Task: estimate the r²SCAN result for Rb2RhAgH6 (P-3m1).
Answer: calculated band gap Eg 2.66 eV

Q: What does r²SCAN give for MnPd2Au9 (P4/mmm)?
A: The calculated band gap Eg is 0.00 eV.

Q: What does HSE give for Ca2CoPdN (P4/mmm)?
A: The calculated band gap Eg is 0.00 eV.

Q: What does HSE give for melilite-type Er2Be2GeO7 (remark: 4f levels left out)?
A: The calculated band gap Eg is 6.31 eV.

Task: estimate the HSE result for Na2GaAlTe4 (I-4).
Answer: calculated band gap Eg 2.56 eV

Task: estimate the HSE result for K4U3MoO12 (I4/mmm).
Answer: calculated band gap Eg 1.72 eV

Q: What does HSE give for BaAgCuS2 (Cmme)?
A: The calculated band gap Eg is 2.09 eV.

As measured, FeNbO4 (phase not stated) has an optical gap of 2.05 eV (indirect, photoelectrolysis quantum efficiency).
Task: estimate the GW (G0W0@r²SCAN) result for iron(III) niobate (FeNbO4) (C2/m).
Answer: calculated band gap Eg 3.11 eV

Task: estimate the r²SCAN result for WNi4Pd3 (I4/mmm).
Answer: calculated band gap Eg 0.00 eV

Q: What does HSE give for Ca8B3N8 (C2/m)?
A: The calculated band gap Eg is 0.00 eV.

Q: What does r²SCAN+rVV10 give for C6H6O5S (P2_1/c)?
A: The calculated band gap Eg is 2.83 eV.

Task: estimate the HSE result for Cs2Rb3NaCl6 (C2/m).
Answer: calculated band gap Eg 6.13 eV